| compound | space group | system | method | remark | ²⁷Al quadrupolar coupling constant [MHz] | local spin population from Voronoi analysis [electrons] |
|---|---|---|---|---|---|---|
| α-Al2O3 | R-3c | Zn on Al's site next to Zn on Al's site, charge +1, spin 3/2, about C1 symmetry, nucleus: Al with 6 O at 1.83 to 1.98 Å, 1.95 Å from the atom with the most spin | r2SCAN on HSE06 geometries | the ground state is unsure | 2.87 | -0.009 |
| w-AlN | - | defect pair of Ga at the Al position and Hf at the Al position, charge 0, spin 1/2, about C1 symmetry, nucleus: Al with 4 N at 1.90 to 1.92 Å, 2.98 Å from the atom with the most spin | PBEsol on HSE06 geometries | - | -1.80 | 0.106 |